Calculated properties

| compound | space group | theory | result |
|---|---|---|---|
| monoclinic ZnAg2SiSTe3 | Cm | DFT-HSE06 | mean Ag–neighbor distance (4 nearest neighbors) 2.733 Å |
| monoclinic Ag2Na2Br3I | C2 | DFT-r2SCAN | mean Ag–neighbor distance (4 nearest neighbors) 2.748 Å; mean Na–neighbor distance (4 nearest neighbors) 2.887 Å |
| orthorhombic TiAgCuFr2Te4 | C222 | DFT-r2SCAN | mean Ag–neighbor distance (4 nearest neighbors) 2.816 Å |
| orthorhombic WAgCuS4 | I222 | r2SCAN+rVV10 | mean Ag–neighbor distance (4 nearest neighbors) 2.534 Å |
| monoclinic AgNa3Br3I | Cm | DFT-r2SCAN | mean Ag–neighbor distance (4 nearest neighbors) 2.756 Å; mean Na–neighbor distance (4 nearest neighbors) 2.887 Å |